DFT results

[r2SCAN with spin–orbit coupling] CaCsI2Cl (P4/mmm): spin-orbit-induced spin splitting in the valence band = 0.00 meV, VB spin-splitting coefficient α = 0.00 eV Å, conduction-band spin splitting Δc = 0.00 meV, spin-splitting coefficient αCB = 0.00 eV Å
[r2SCAN with spin–orbit coupling] ZrO2 (P42/nmc): spin-orbit-induced spin splitting in the valence band = 0.00 meV, VB spin-splitting coefficient α = 0.00 eV Å, conduction-band spin splitting Δc = 0.00 meV, spin-splitting coefficient αCB = 0.00 eV Å
[r2SCAN with spin–orbit coupling] C14H12CdN8S2 (C2/c): spin-orbit-induced spin splitting in the valence band = 0.00 meV, VB spin-splitting coefficient α = 0.00 eV Å, conduction-band spin splitting Δc = 0.00 meV, spin-splitting coefficient αCB = 0.00 eV Å
[r2SCAN with spin–orbit coupling] Ag2HfB2O6 (C2/m): spin-orbit-induced spin splitting in the valence band = 0.00 meV, VB spin-splitting coefficient α = 0.00 eV Å, conduction-band spin splitting Δc = 0.00 meV, spin-splitting coefficient αCB = 0.00 eV Å
[r2SCAN with spin–orbit coupling] AcAgSe2O6 (R-3): spin-orbit-induced spin splitting in the valence band = 0.00 meV, VB spin-splitting coefficient α = 0.00 eV Å, conduction-band spin splitting Δc = 0.00 meV, spin-splitting coefficient αCB = 0.00 eV Å
[r2SCAN with spin–orbit coupling] C10H10N2NiS8 (P21/c): spin-orbit-induced spin splitting in the valence band = 0.00 meV, VB spin-splitting coefficient α = 0.00 eV Å, conduction-band spin splitting Δc = 0.00 meV, spin-splitting coefficient αCB = 0.00 eV Å
[r2SCAN with spin–orbit coupling] BeNaN (Cmce): spin-orbit-induced spin splitting in the valence band = 0.00 meV, VB spin-splitting coefficient α = 0.00 eV Å, conduction-band spin splitting Δc = 0.00 meV, spin-splitting coefficient αCB = 0.00 eV Å
[r2SCAN with spin–orbit coupling] γ-orthorhombic B: spin-orbit-induced spin splitting in the valence band = 0.00 meV, VB spin-splitting coefficient α = 0.00 eV Å, conduction-band spin splitting Δc = 0.00 meV, spin-splitting coefficient αCB = 0.00 eV Å
[r2SCAN with spin–orbit coupling] delta-VO5P: spin-orbit-induced spin splitting in the valence band = 0.00 meV, VB spin-splitting coefficient α = 0.00 eV Å, conduction-band spin splitting Δc = 0.00 meV, spin-splitting coefficient αCB = 0.00 eV Å
[r2SCAN with spin–orbit coupling] Si3PH9 (P2_1/c): spin-orbit-induced spin splitting in the valence band = 0.00 meV, VB spin-splitting coefficient α = 0.00 eV Å, conduction-band spin splitting Δc = 0.00 meV, spin-splitting coefficient αCB = 0.00 eV Å
[r2SCAN with spin–orbit coupling] PaRb3Te4 (Cmmm): spin-orbit-induced spin splitting in the valence band = 0.00 meV, VB spin-splitting coefficient α = 0.00 eV Å, conduction-band spin splitting Δc = 0.00 meV, spin-splitting coefficient αCB = 0.00 eV Å
[r2SCAN with spin–orbit coupling] Cu2Pt(NH3)2(CN)6 (P-3m1): spin-orbit-induced spin splitting in the valence band = 0.00 meV, VB spin-splitting coefficient α = 0.00 eV Å, conduction-band spin splitting Δc = 0.00 meV, spin-splitting coefficient αCB = 0.00 eV Å
[r2SCAN with spin–orbit coupling] C6H13NO4 (P2/c): spin-orbit-induced spin splitting in the valence band = 0.00 meV, VB spin-splitting coefficient α = 0.00 eV Å, conduction-band spin splitting Δc = 0.00 meV, spin-splitting coefficient αCB = 0.00 eV Å
[r2SCAN with spin–orbit coupling] ordered Hg0.8Cd0.2S (P3m1): spin-orbit-induced spin splitting in the valence band = 15 meV, VB spin-splitting coefficient α = 1.4 eV Å, conduction-band spin splitting Δc = 6 meV, spin-splitting coefficient αCB = 1.0 eV Å
[r2SCAN with spin–orbit coupling] OsMgO4 (Cmmm): spin-orbit-induced spin splitting in the valence band = 0.00 meV, VB spin-splitting coefficient α = 0.00 eV Å, conduction-band spin splitting Δc = 0.00 meV, spin-splitting coefficient αCB = 0.00 eV Å
[r2SCAN with spin–orbit coupling] Zn3Li10Ge4O16 (P1): spin-orbit-induced spin splitting in the valence band = 0.00 meV, conduction-band spin splitting Δc = 0.00 meV
[r2SCAN with spin–orbit coupling] C20H28MgNa2O26 (C2/m): spin-orbit-induced spin splitting in the valence band = 0.00 meV, VB spin-splitting coefficient α = 0.00 eV Å, conduction-band spin splitting Δc = 0.00 meV, spin-splitting coefficient αCB = 0.00 eV Å
[r2SCAN with spin–orbit coupling] Sn2Na4Si3O12 (R-3c): spin-orbit-induced spin splitting in the valence band = 0.00 meV, VB spin-splitting coefficient α = 0.00 eV Å, conduction-band spin splitting Δc = 0.00 meV, spin-splitting coefficient αCB = 0.00 eV Å
[r2SCAN with spin–orbit coupling] BiSr4NTe (I4mm): spin-orbit-induced spin splitting in the valence band = 0.00 meV, conduction-band spin splitting Δc = 0.00 meV
[r2SCAN with spin–orbit coupling] BiTlNa2Cl6 (R3): spin-orbit-induced spin splitting in the valence band = 0.00 meV, VB spin-splitting coefficient α = 0.09 eV Å, conduction-band spin splitting Δc = 110 meV, spin-splitting coefficient αCB = 0.45 eV Å
[r2SCAN with spin–orbit coupling] Li2CaSiO4 (I-42m): spin-orbit-induced spin splitting in the valence band = 0.00 meV, conduction-band spin splitting Δc = 0.00 meV
[r2SCAN with spin–orbit coupling] Hf(HPO4)2·H2O (P2_1/c): spin-orbit-induced spin splitting in the valence band = 0.00 meV, VB spin-splitting coefficient α = 0.00 eV Å, conduction-band spin splitting Δc = 0.00 meV, spin-splitting coefficient αCB = 0.00 eV Å
[r2SCAN with spin–orbit coupling] PdCs3Cl7 (P4/mbm): spin-orbit-induced spin splitting in the valence band = 0.00 meV, VB spin-splitting coefficient α = 0.00 eV Å, conduction-band spin splitting Δc = 0.00 meV, spin-splitting coefficient αCB = 0.00 eV Å
[r2SCAN with spin–orbit coupling] In2Pb3Cl8 (C2/m): spin-orbit-induced spin splitting in the valence band = 0.00 meV, VB spin-splitting coefficient α = 0.00 eV Å, conduction-band spin splitting Δc = 0.00 meV, spin-splitting coefficient αCB = 0.00 eV Å
[r2SCAN with spin–orbit coupling] Ag3Ce2NaS6 (C2/m): spin-orbit-induced spin splitting in the valence band = 0.00 meV, VB spin-splitting coefficient α = 0.00 eV Å, conduction-band spin splitting Δc = 0.00 meV, spin-splitting coefficient αCB = 0.00 eV Å
[r2SCAN with spin–orbit coupling] Tl3PbI5 (P212121): spin-orbit-induced spin splitting in the valence band = 24 meV, conduction-band spin splitting Δc = 140 meV
[r2SCAN with spin–orbit coupling] Sr6ScGaB6O18 (R-3): spin-orbit-induced spin splitting in the valence band = 0.00 meV, VB spin-splitting coefficient α = 0.00 eV Å, conduction-band spin splitting Δc = 0.00 meV, spin-splitting coefficient αCB = 0.00 eV Å
[r2SCAN with spin–orbit coupling] ordered Cs0.5Rb0.5InI4 (R-3): spin-orbit-induced spin splitting in the valence band = 0.00 meV, VB spin-splitting coefficient α = 0.00 eV Å, conduction-band spin splitting Δc = 0.00 meV, spin-splitting coefficient αCB = 0.00 eV Å
[r2SCAN with spin–orbit coupling] Fr2KSbBr6 (Fm-3m): spin-orbit-induced spin splitting in the valence band = 0.00 meV, VB spin-splitting coefficient α = 0.00 eV Å, conduction-band spin splitting Δc = 0.00 meV, spin-splitting coefficient αCB = 0.00 eV Å
[r2SCAN with spin–orbit coupling] BaY2Si2O7F2 (P-1): spin-orbit-induced spin splitting in the valence band = 0.00 meV, VB spin-splitting coefficient α = 0.00 eV Å, conduction-band spin splitting Δc = 0.00 meV, spin-splitting coefficient αCB = 0.00 eV Å
[r2SCAN with spin–orbit coupling] Ra2PoO4 (I4/mmm): spin-orbit-induced spin splitting in the valence band = 0.00 meV, VB spin-splitting coefficient α = 0.00 eV Å, conduction-band spin splitting Δc = 0.00 meV, spin-splitting coefficient αCB = 0.00 eV Å
[r2SCAN with spin–orbit coupling] VRhO4 (I4_1md): spin-orbit-induced spin splitting in the valence band = 0.00 meV, conduction-band spin splitting Δc = 0.00 meV